* aq. reaction yielding Si(OH)3(NH2) + SiF3(OP(O)(OH)2) from H3PO4 + Si(OH)3(NHSiF3), undissociated molecules at 1 mol/L in pure water, no explicit solvent: LC-ωPBE-D3(BJ)/SMD//B3LYP-D4 (remark: checked against only a few measurements) Gibbs energy of reaction at 25 °C -5.2 kJ/mol